Calculated properties

We ran HSE06 on Al2TaAsO8 in Cmmm and found that its lowest zone-center optical phonon frequency (negative if imaginary) is -40.84 cm^-1. When LaAgOSe in P4/nmm (+1% uniaxial strain along [001]) is calculated with r²SCAN+D3(BJ)-ATM, the lowest zone-center optical phonon frequency (negative if imaginary) is 42.33 cm^-1, the ε_∞ (isotropic average) is 6.729 and the n_avg (long-wavelength limit, mean over directions) is 2.594. When VOCl in C2/m is calculated with rVV10, the lowest zone-center optical phonon frequency (negative if imaginary) is 125.9 cm^-1. We ran HSE06 on Ir4GeSi in P4mm and found that its lowest zone-center optical phonon frequency (negative if imaginary) is -100.5 cm^-1. When LaIrZn in P-6m2 (+2.4% uniaxial strain along [1-100]) is calculated with PBEsol, the lowest zone-center optical phonon frequency (negative if imaginary) is 70.68 cm^-1. When PtNi2Si4 in R-3m is calculated with PBEsol, the lowest zone-center optical phonon frequency (negative if imaginary) is 72.92 cm^-1. When MgZn5CdTe7 in Cm is calculated with PBEsol, the lowest zone-center optical phonon frequency (negative if imaginary) is 27.43 cm^-1. We ran r2SCAN on AuZrPO5 in C2/c and found that its lowest zone-center optical phonon frequency (negative if imaginary) is -149.8 cm^-1, its ε_∞ (isotropic average) is 3.967 and its n_avg (long-wavelength limit, mean over directions) is 1.992. When Bi2ScO4F in C2/m is calculated with PBEsol, the lowest zone-center optical phonon frequency (negative if imaginary) is 61.82 cm^-1, the ε_∞ (isotropic average) is 6.117 and the n_avg (long-wavelength limit, mean over directions) is 2.473. When TaPt8 in I4/mmm is calculated with PBEsol, the lowest zone-center optical phonon frequency (negative if imaginary) is 91.46 cm^-1. We ran GFN1-xTB (tight binding) on Ga3AlN4 in R3m (+0.8% strain applied along the [11-20] axis) and found that its lowest zone-center optical phonon frequency (negative if imaginary) is 74.31 cm^-1. We ran SevenNet-l3i5 (machine-learned potential) on CdPb2Sn2Te5 in Imm2 (cell parameters taken from MgPb2Sn2Te5) and found that its lowest zone-center optical phonon frequency (negative if imaginary) is -31.58 cm^-1. When ZrRuCuZn in Pmmm is calculated with SevenNet-l3i5 (machine-learned potential) (remark: doubtful: it relaxed to a cell whose proportions differ from the given one's by over 8%), the lowest zone-center optical phonon frequency (negative if imaginary) is 81.89 cm^-1. We ran PBEsol on Al2O3 in Cmc21 (+2% biaxial strain in the (001) plane) and found that its lowest zone-center optical phonon frequency (negative if imaginary) is 164.2 cm^-1, its directionally averaged lattice thermal conductivity κ_L at 300 K is 32.28 W/m-K and its isotopically pure lattice thermal conductivity κ_pure at 300 K, averaged over x, y and z is 32.34 W/m-K. Measurements on unstrained Al2O3 (α, R-3c) find a thermal conductivity of 36 W/(m K) (300 K). When RbLiSnCl6 in P312 is calculated with r2SCAN, the lowest zone-center optical phonon frequency (negative if imaginary) is 49.87 cm^-1. We ran r2SCAN on Fe3PdO in Pm-3m (cell parameters taken from Fe3PdN) and found that its lowest zone-center optical phonon frequency (negative if imaginary) is 102.3 cm^-1. We ran HISS on Z-phase TaCrN in P4/nmm (+0.5% biaxial strain in the (100) plane) and found that its lowest zone-center optical phonon frequency (negative if imaginary) is 117.4 cm^-1. When Sr2AsCl in R-3m (biaxial ε_∥ = +1%, (0001) plane) is calculated with r2SCAN, the lowest zone-center optical phonon frequency (negative if imaginary) is 82.95 cm^-1, the ε_∞ (isotropic average) is 5.006 and the n_avg (long-wavelength limit, mean over directions) is 2.237. When D022 HfAl3 is calculated with optB88-vdW, the lowest zone-center optical phonon frequency (negative if imaginary) is 122.4 cm^-1. When antiperovskite Ca3SnO in Pm-3m (+1.5% biaxial strain in the (111) plane) is calculated with CHGNet 0.3.0 (machine-learned potential), the lowest zone-center optical phonon frequency (negative if imaginary) is -174.0 cm^-1. When FeRu3Ga12 in Amm2 (biaxial ε_∥ = +2.4%, (001) plane) is calculated with HSE06, the lowest zone-center optical phonon frequency (negative if imaginary) is 66.25 cm^-1. When YPdP in P63/mmc is calculated with PBEsol, the lowest zone-center optical phonon frequency (negative if imaginary) is 53.49 cm^-1. When RuTaO4 in I41md is calculated with r2SCAN, the lowest zone-center optical phonon frequency (negative if imaginary) is 126.0 cm^-1. When MnGe in P213 (at 15 GPa) is calculated with r2SCAN, the lowest zone-center optical phonon frequency (negative if imaginary) is 143.4 cm^-1.